DFT results

With r2SCAN meta-GGA, we obtain for Ge<sub>6</sub>Tc<sub>7</sub>U<sub>4</sub>(110) surface in No. 229 (top layer a half layer of Tc, then U<sub>2</sub>TcGe<sub>2</sub>) a work function of 3.59 eV.